Calculated properties

According to r2SCAN + T-matrix and Boltzmann transport, B on Ga's site in ZnInGaO4 (R3m) (ordered model, neutral, 1e20 defects/cm³, 300 K, relaxation-time approximation) (remark: this method missed its lab check; the real, disordered material conducts heat much less well) has a phonon mean free path (below which 50% of the heat is carried) of 240 nm.